First-principles data

Compound & Case & Theory & Remark & Result \\
\hline
elementary step *N$_{2}$H$_{4}$ → 2 *NH$_{2}$ on Ru(0001) in the presence of 9.8 preadsorbed NH species per nm² & 1.02 nm² surface supercell & r2SCAN+rVV10//rev-vdW-DF2 & not checked against measurements; the layer rearranges into a higher form than its reference, and a lower one may exist & reaction energy with each species adsorbed separately -1.21 eV \\
reaction Mo(Cp)* → Mo(cyclo[CCHCHCHCH])* + H* on Mo(110) & - & rev-vdW-DF2 & this method puts whole depositions too far uphill & reaction energy with each species adsorbed separately -0.29 eV \\
a-SiO$_{2}$ with an OH site density of 4.1 sites/nm² & reaction C2H5O* + H2O → EtOH + OH* at a full inhibitor layer of ethanol (bound by EtOH + OH* → C2H5O* + H2O; 3.4 per nm²), 1.45 nm² surface unit cell & r2SCAN+rVV10 & this method missed its lab check on layers' densities and losses; one patch of a glass that a learned potential made; the slab has a lower form & reaction energy before product desorption, relative to the separated reactants -0.46 eV; overall energy change of reaction from isolated reactants to isolated products 0.12 eV; product desorption energy 0.59 eV \\
amorphous Si$_{3}$N$_{4}$ terminated with 4.3 F atoms and 4.3 NH groups per nm² & etch step (*N)SiF3 + FNO(g) → *N(NO) + SiF4(g) (FNO breaking the last Si-N back bond; once the site has reacted with 2 HF), at the silicon atom originally bound to fluorine at 1.57, 1.58 and 1.58 Å and to nitrogen at 1.67 Å, with the 1.67 Å bond being cleaved, 1.16 nm² slab model & rev-vdW-DF2//r2SCAN+rVV10 & not checked against measurements; its edge-sharing tetrahedra may be unusually reactive; one patch of a glass that a learned potential made; one site of one small amorphous model; the surface is metastable, as it has a lower form & relative energy of the separated products (separated reactants = 0) -0.75 eV; ΔE (separated reactants → adsorbed products) -1.11 eV; desorption energy of the gas-phase product 0.37 eV \\